First-principles data

| Formula | Space group | Case | Method | Remark | Result |
|---|---|---|---|---|---|
| orthorhombic Sr₃AgIn | Cmcm | - | HSE06 | doubtful: it includes the strain energy of another functional's geometry | formation energy -0.27 eV/atom |
| tetragonal YAuCuSi₂ | I4̄m2 | - | PET-OMAD-S (machine-learned potential) | - | volume 16.6 Å³/atom |
| Ti5ReMo2 | Pmm2 | - | PBEsol | - | formation energy -0.12 eV/atom |
| trigonal Ga₃N₂P | P3m1 | (112̄0) surface plane, 8.5 Å film | LDA | - | calculated band gap 0.46 eV |